DFT results

Calculations on a neutral V_K center in K2HgSnSe4 (space group No. 121) (32-atom cell, from the pure elements) with SCAN+rVV10 (remark: doubtful: it includes the strain energy of another functional's geometry) yield an energy of formation of 3.6 eV.